Computed values

* tetragonal YFe2BSi (1 0 0) surface (I4mm, #107), 5.6 Å film: HISS work function 3.82 eV
* triclinic Ca2NiTe4O10Cl2 (P-1, #2): MS-B86bl maximum atom-resolved spin moment 1.606 μB